La4Pd4ZnSn3 [Pm] by r2SCAN+SOC => density of states within about 0.4 eV of the Fermi level 0.562 states/eV per atom
tetragonal TiNbCo4Al2 [P4/mmm, no. 123] by AM05 => density of states within about 0.4 eV of the Fermi level 0.708 states/eV per atom, spin polarisation near the Fermi level 18.24 %, largest spin moment on one atom 0.715 μB
MnZnSnSe4 [Imma], neutral Sn-on-Se antisite (next to 2 Mn, 1 Sn and 1 Zn), 28-atom cell by HSE06 => density of states within about 0.4 eV of the Fermi level 0.118 states/eV per atom, spin polarisation near the Fermi level -0.09 %, net spin moment of the cell 18.14 μB, largest spin moment on one atom 4.532 μB
tetragonal Ta2Si [I4/mcm, no. 140], Pt incorporated on the Si sublattice (Pt_Si), 1/8 substitution by r2SCAN => density of states within about 0.4 eV of the Fermi level 0.546 states/eV per atom